{"formula": "AsCuO4", "sg": "C2/m, no. 12", "xc": "vdW-DF-cx", "remark": "doubtful: it relaxed to a cell whose proportions differ from the given one's by over 8%", "electron effective mass m* [m0]": 2.00}
{"formula": "K2SrTa2O7", "sg": "I4/mmm", "xc": "DFT-PBEsol", "electron effective mass m* [m0]": 0.42}
{"formula": "S3SnSr", "sg": "Cmcm, no. 63", "xc": "HLE17", "electron effective mass m* [m0]": 0.18}
{"formula": "Al2In3P5", "sg": "R3m, no. 160", "case": "-1% biaxial strain in the (11-20) plane", "xc": "DFT (LDA)", "electron effective mass m* [m0]": 0.38}
{"formula": "CdH12TeO9", "sg": "R3", "xc": "TASK", "remark": "doubtful", "electron effective mass m* [m0]": 2.46}
{"formula": "La5AgS8", "sg": "I-4", "case": "+1.6% biaxial strain in the (100) plane, other dimensions held", "xc": "DFT-PBEsol", "electron effective mass m* [m0]": 0.74}
{"formula": "AlAsIn3P3", "sg": "P3m1, no. 156", "case": "-0.75% biaxial strain in the (0001) plane", "xc": "DFT-r2SCAN", "electron effective mass m* [m0]": 0.10}
{"formula": "BrI2", "sg": "C2, no. 5", "case": "+1% uniaxial strain along [100], other dimensions held", "xc": "HSE06+D3", "remark": "doubtful: it relaxed to a cell whose proportions differ from the given one's by over 8%", "electron effective mass m* [m0]": 0.97}
{"formula": "VCdI4", "sg": "C2/m", "xc": "vdW-DF-C09", "electron effective mass m* [m0]": 0.43}
{"formula": "MgCd2ZnTe4", "sg": "R3m", "case": "-1.5% biaxial strain in the (0001) plane", "xc": "DFT-PBEsol", "electron effective mass m* [m0]": 0.09}
{"formula": "InO4V", "sg": "I4_1/a, no. 88", "case": "+4.5% shear strain between [100] and [001]", "xc": "DFT-PBEsol", "electron effective mass m* [m0]": 1.12}
{"formula": "C4H4TlI3N2", "sg": "P-1, no. 2", "case": "at 4 GPa", "xc": "HSE06+D3(BJ)", "remark": "doubtful", "electron effective mass m* [m0]": 0.76}
{"formula": "GeO6SiSn", "sg": "P1, no. 1", "case": "+2.4% biaxial strain in the (010) plane, other dimensions held", "xc": "DFT-PBEsol", "electron effective mass m* [m0]": 0.49}
{"formula": "LaO4ScSr", "sg": "I4mm, no. 107", "xc": "DFT-HSE06", "electron effective mass m* [m0]": 0.61}
{"formula": "CsNa2SbSe4", "sg": "I-42m, no. 121", "case": "-0.8% uniaxial strain along [100]", "xc": "DFT-HSE06", "electron effective mass m* [m0]": 0.79}
{"formula": "Cd3Mg5S4Se4", "sg": "P3m1", "xc": "DFT-r2SCAN", "electron effective mass m* [m0]": 0.23}
{"formula": "Fe3HfSb2Ti", "sg": "R3m, no. 160", "xc": "revTPSS", "remark": "doubtful", "electron effective mass m* [m0]": 2.61}
{"formula": "BaHfS4Sr", "sg": "Cmmm, no. 65", "xc": "rev-vdW-DF2", "remark": "doubtful", "electron effective mass m* [m0]": 0.25}
{"formula": "AgAlFBr3", "sg": "P1", "xc": "MS2", "electron effective mass m* [m0]": 0.43}
{"formula": "AlN", "case": "+3% shear strain between [1-100] and [11-20]", "xc": "DFT-PBEsol", "electron effective mass m* [m0]": 0.30}
{"formula": "GePb4Te5", "sg": "I4, no. 79", "xc": "mBEEF", "electron effective mass m* [m0]": 0.37}
{"formula": "BN4SbSi", "sg": "R3, no. 146", "xc": "DFT (LDA)", "electron effective mass m* [m0]": 1.11}
{"formula": "In2O4Pb", "sg": "Fd-3m, no. 227", "xc": "DFT-PBEsol", "electron effective mass m* [m0]": 1.30}
{"formula": "NiAs-type MgTe", "case": "+4.5% biaxial strain in the (0001) plane", "xc": "TASK", "electron effective mass m* [m0]": 0.32}
{"formula": "Hg2MgSe4Zn", "sg": "Aem2, no. 39", "xc": "DFT-r2SCAN", "electron effective mass m* [m0]": 0.09}
{"formula": "Ga3InSe4Te2", "sg": "Cm, no. 8", "xc": "DFT-r2SCAN", "electron effective mass m* [m0]": 0.16}
{"formula": "Al4PAs3", "sg": "Amm2", "xc": "DFT-r2SCAN", "electron effective mass m* [m0]": 0.31}
{"formula": "La2N4NbO2Ta", "sg": "Pm, no. 6", "case": "on the lattice of Y2TaNbN4O2", "xc": "DFT-HSE06", "remark": "doubtful", "electron effective mass m* [m0]": 0.75}
{"formula": "Pb4Se5TeZn2", "sg": "P3m1, no. 156", "xc": "DFT-r2SCAN", "electron effective mass m* [m0]": 0.61}
{"formula": "CdCl6Pb2", "sg": "P-31m, no. 162", "xc": "rev-vdW-DF2", "electron effective mass m* [m0]": 0.67}
{"formula": "C6H10INO2", "sg": "P-1", "case": "at 8 GPa", "xc": "DFT (LDA)", "remark": "doubtful", "electron effective mass m* [m0]": 2.83}
{"formula": "MgCd4Zn3S8", "sg": "P3m1", "case": "+1.6% uniaxial strain along [0001], other dimensions held", "xc": "DFT-PBEsol", "electron effective mass m* [m0]": 0.15}